LaYCN2O2 (P3m1), at a pressure of 15 GPa by DFT-PBEsol (remark: without LO-TO splitting) → highest optical phonon frequency at Γ 2184 cm^-1
Ca3Ga2As4 (C2/c) by hybrid DFT (HSE06) → calculated band gap Eg 1.2 eV